{"formula": "Zn at the Σ3 (111)[1-10] symmetric tilt grain boundary (coherent twin) in fcc Rh", "case": "1.33 solute atoms per nm²", "xc": "DFT (PBEsol)", "remark": "the same calculation in r2SCAN missed its lab check", "E_seg at the most stable site (reference: most stable site in bulk Rh, negative = bound) [eV]": -0.11}